Simulation summary

[DFT (PBEsol)] tetragonal Sr4HfTiNb2O12 (#139): electronic density of states near the Fermi level (within about 0.4 eV) = 0.204 states/eV per atom
[DFT (PBE)] Ti3Mo3Al2C4 (P3m1): formation energy = -0.60 eV atom⁻¹
[rev-vdW-DF2] hexagonal TiMoS4 (#187), neutral V_S defect (next to 3 Mo), 24 atoms per supercell: electronic density of states near the Fermi level (within about 0.4 eV) = 0.333 states/eV per atom
[revTPSS] Ca3P2O8 (R-3m): formation energy = -2.90 eV atom⁻¹ [observed: Ca3P2O8 (phase not stated): formation enthalpy -4119 kJ/mol (298 K)]
[PBE+D3(BJ)] monoclinic WSSe (#6), atomically thin sheet, 1-layer slab (remark: doubtful): VBM depth below vacuum = 5.02 eV
[SevenNet-l3i5 (machine-learned potential)] InGa2As3 (P3m1), (11-20) surface, 6.3 Å film: surface energy γ = 0.49 J/m2
[DFT (PBE)] rhombohedral ScNbC2(11-20) surface (#166), 8.0 Å slab: work function φ = 3.77 eV
[DFT (PBEsol)] orthorhombic PtNiGeSi(100) surface (#31), 7.0 Å slab: surface energy γ = 1.65 J/m2
[DFT (PBEsol)] rhombohedral La3Pt2 (#148): formation energy = -0.92 eV atom⁻¹
[DFT (PBE)] Al4As3F3 (Cm), (010) surface, 4.0 Å film: surface energy γ = 0.35 J/m2
[r2SCAN meta-GGA] AlZn3 (P63/mmc) (remark: doubtful: it includes the strain energy of another functional's geometry): mixing energy relative to Al and Zn in the P63/mmc structure = 58.09 meV/atom
[PET-OMat-S (machine-learned potential)] cubic SrTiO3 (Pm-3m), neutral Sr vacancy, 40-atom cell, from the pure elements: energy of formation = 8.01 eV
[DFT (PBE)] Pt3Ni3Sb2 (P-4m2), neutral Pt vacancy (next to 6 Ni, 2 Pt and 4 Sb), 32-atom cell, from the pure elements (remark: doubtful: it includes the strain energy of another functional's geometry): energy of formation = 0.18 eV
[DFT-LDA] orthorhombic PdAuIn4Sb4(010) surface (#21), 11.8 Å slab: work function φ = 4.32 eV
[r²SCAN+D3(BJ)] GaN, (110) film, about 10 Å thick, with Sc for the outermost Ga: VBM depth below vacuum = 3.26 eV
[HSE03] cubic EuS(110) surface (#225), 6.1 Å slab: net magnetic moment μ = 3.50 μB per atom
[PW91] rhombohedral W4Cr(0001) surface (#166), 13.5 Å slab (remark: doubtful: it includes the strain energy of another functional's geometry): surface energy γ = 3.60 J/m2
[DFT-LDA] rhombohedral GaF3, vanadium-on-Ga substitution, substitution level 1/8: calculated maximum bandgap in the neighbourhood of the Fermi energy = 3.800 eV, calculated occupied-unoccupied gap = 0.091 eV [observed: undoped GaF3 (rhombohedral, R-3c): band gap 9.6 eV]
[optB88-vdW] hexagonal TaWO4 (#187), vanadium-on-Ta substitution, substitution level 1/4 (remark: doubtful: it includes the strain energy of another functional's geometry): substitutional energy = -0.05 eV
[DFT (PBEsol)] rock-salt YAs(001) surface, 11.7 Å slab: electronic density of states near the Fermi level (within about 0.2 eV) = 0.105 states/eV per atom
[DFT (PBE)] tetragonal Li3PS4 (#121): calculated direct band gap = 2.773 eV
[PET-OMat-S (machine-learned potential)] tetragonal Pt8SiGe3 (#139): formation energy = -0.47 eV atom⁻¹
[DFT (PBEsol)] monoclinic Ta2NbCo8Al (#12): formation energy = -0.30 eV atom⁻¹
[r2SCAN meta-GGA] TiTaCoAl3 (Amm2), (010) surface, 3.7 Å film: work function φ = 3.55 eV